DFT results

| Crystal | Space group | Case | Theory | Remark | Result |
|---|---|---|---|---|---|
| atomic N adsorbed on hydroxylated monoclinic HfO2(-111), with 2.3 terminal OH, 2.3 bridging OH and 2.3 H2O per nm² | - | coverage 0.76 per nm², reacted: NOH2 (with H2O from the surface, on Hf) | rev-vdW-DF2//r2SCAN+rVV10 | not checked against measurements; other products may be lower | energy change on reactive adsorption of the gas-phase molecule (negative if exothermic) -2.28 eV |
| wurtzite ZnO | P63mc | Cu on Zn's site next to N on O's site, charge 0, spin 1, about C1 symmetry, nucleus: O with 3 Zn at 1.97 to 1.98 Å and 1 Cu at 1.98 Å, 1.98 Å from the atom with the most spin | PBEsol on HSE06 geometries | - | Fermi contact hyperfine coupling a$_{iso}$ of ¹⁷O -12.5 MHz; b(¹⁷O) in A∥ = a + 2b -7.57 MHz; ¹⁷O quadrupolar coupling constant C$_{Q}$ -1.11 MHz; net spin within the atom's Voronoi cell 0.116 electrons |
| amorphous SiO$_{2}$ with 4.1 OH/nm² | - | reaction OH* + HCOOH → O2CH* + H2O, cell footprint 1.45 nm², gas pressure set to 10 Pa | transition-state theory on r2SCAN+rVV10 | this method missed its lab check on sticking probabilities; a higher saddle may lie on the way; an unconfirmed saddle; one patch of a glass that a learned potential made; other bonds change too; the slab has a lower form; with estimated vibrations | Arrhenius activation energy E$_{a}$ with the adsorbed state as initial state, T = 250 °C 0.89 eV; log10 of the attempt frequency for reaction from the adsorbed state in s⁻¹ at 250 °C 11.9; log k (base 10, k in s⁻¹) for the surface reaction from the adsorbed state at 250 °C 3.3; log10 of the rate constant of the reverse reaction in s⁻¹ at 250 °C 7.0; lg of the reactive collision probability at the surface at 250 °C -6.2 |
| romarchite (stannous oxide) | - | sodium interstitial (Na$_{i}$), best-case growth conditions for incorporation, μ_Na = -1.54 eV with the elemental standard state as zero | r2SCAN+rVV10 with HSE06 band edges + a hydrogenic model with r2SCAN's band mass | an unsure finite-size correction; a lower state may be missing; not checked against measurements | formation energy in the 0 charge state with the Fermi level at the valence band maximum 2.63 eV |
| dissociative ionization of gaseous CuCl(OH$_{2}$) into Cu(OH$_{2}$) + Cl⁺ + 2 e⁻ by electron impact | - | - | ωB97M-V//ωB97X-D3(BJ) | not checked against measurements | 0 K thermochemical limit for the reaction 17.73 eV |
| Co (cobalt) | Fm$\bar{3}$m | cleavage fracture on (111) planes, bulk interplanar distance at the cut d = 2.00 Å | PBEsol | - | maximum local magnetic moment at a rigid opening of 0.15 Å 1.70 μ_B; maximum local magnetic moment at a rigid opening of 0.3 Å 1.72 μ_B; maximum local magnetic moment at a rigid opening of 0.45 Å 1.75 μ_B; maximum local magnetic moment at a rigid opening of 0.55 Å 1.76 μ_B; maximum local magnetic moment at a rigid opening of 0.6 Å 1.76 μ_B; maximum local magnetic moment at a rigid opening of 0.8 Å 1.77 μ_B |
| layered hexagonal phase of ZnO with a magnesium cation fraction of 50%, constrained to stay flat | - | wz (0001) in-plane lattice, ε$_{∥}$ = -3%, 1 SQS, Zn$_{24}$Mg$_{24}$O$_{48}$ | HSE06 on r2SCAN+rVV10 geometries | this method missed its lab check | calculated band gap (counting any defect levels) 3.54 eV |
| the reaction HCHO* → HCO* + H* on Ir(111) precovered with 13.6 F per nm² | - | 1.03 nm² cell | rev-vdW-DF2 | not checked against measurements | reaction energy at infinite separation of the adsorbed species -0.33 eV |
| C (carbon) | Fd$\bar{3}$m | under uniaxial compression along [110], all other stress components relaxed | r²SCAN | not checked against measurements | first-peak true compressive stress of the perfect crystal 489.6 GPa; compressive ε$_{eng}$ at σ$_{peak}$ 22.8 %; ideal strength to Young's modulus ratio 0.409 |
| [YCl(H$_{2}$O)$_{7}$]²⁺ complex in water | - | dodecahedral ligand environment, total spin 0 | ωB97M-V/SMD//B3LYP-D4 with no outer waters | - | HOMO energy -10.303 eV; energy of the lowest unoccupied molecular orbital (which may be diffuse) 0.295 eV; implicit solvation energy -944.8 kJ/mol; electric dipole moment μ (centre-of-mass origin) 11.72 D |
| amorphous In-Ga-Zn-O (In:Ga:Zn = 1:1:4) | - | Zn atom (bonded to 5 O; to 4 O without the defect; 2.98 Å from the defect) at interstitial H (charge -1; as a hydroxyl; nearest metals Ga at 2.4 Å, Zn at 2.5 Å, Zn at 2.6 Å, Ga at 2.8 Å and Ga at 3.0 Å) | LAK on r2SCAN geometries | such values missed their lab check; a learned potential made the glass; it may ionize in a larger cell; metals trap two of the electrons, and in HSE06 such forms are almost never as stable as charge +1 | zinc-67 quadrupolar coupling C_Q -24.9 MHz |
| beta-silicon nitride | - | titanium interstitial (Ti$_{i}$), charge-state-specific ground-state geometry | r²SCAN | the supercell may bias an open shell's anisotropy; not checked against measurements | minimum eigenvalue of the elastic dipole tensor P(q = +2), electron chemical potential at the VBM (positive for a defect that expands the host) 1.8 eV; intermediate principal component of the defect elastic dipole in charge state +2, Fermi energy at the valence-band maximum, positive for a defect that expands the host 5.8 eV; P$_{1}$ in the +2 charge state for E$_{F}$ = E$_{v}$ (elastic dipole principal values ordered P$_{1}$ ≥ P$_{2}$ ≥ P$_{3}$, positive for dilatation of the crystal) 5.8 eV |
| Ar–Cr pair (neutral atoms, isolated) | - | lowest electronic state found, positive when Cr carries the partial positive charge | scalar-relativistic r2SCAN | - | μ at 1.8 Å separation -3.75 D; μ at 2 Å separation -3.43 D; μ at 2.2 Å separation -2.97 D; μ at 2.4 Å separation -2.44 D; μ at 2.6 Å separation -1.92 D; μ at 2.8 Å separation -1.46 D |
| aqueous-phase Ge–O bond cleavage by H2O in the Ge(OH)$_{2}$F-OSiH$_{3}$ model cluster for the oxide of SiGe | - | associative mechanism, in pure water, 3 extra water molecules treated explicitly | r2SCAN-D4/SMD//B3LYP-D4 | this method missed its lab check; in ωB97M-V/SMD it lies below a neighboring minimum, so is no barrier from that side | ΔG‡(TS2, H transfer) measured from the separated reactants at 25 °C -10.9 kJ/mol; Gibbs energy ΔG of transition state 3 (hydrogen transfer step) with respect to infinitely separated reactants at 25 °C 1.2 kJ/mol |
| hydroxylated ZrO$_{2}$($\bar{1}$11) in the monoclinic phase, with 4.5 bridging OH/nm² | - | H2 adsorbed on a full inhibitor layer of acetic acid (bound by AcOH + OH* → C2H3O2* + H2O; 4.5 per nm²), cell footprint 1.33 nm² | optB88-vdW//r2SCAN+rVV10 | r2SCAN+rVV10 missed its lab check on layers' densities and losses | molecular adsorption energy, E(surface + molecule) − E(surface) − E(molecule) -0.23 eV |
| bare hexagonal La2O3(0001) | - | reacted acetic acid (split into C2H3O2 (on La) and H (on O)), coverage 0.83 per nm² | r2SCAN on r2SCAN+rVV10 geometries | other products may be lower | vacuum level (VL) shift due to the adsorbate, referenced to the adsorbate-free surface -0.20 eV |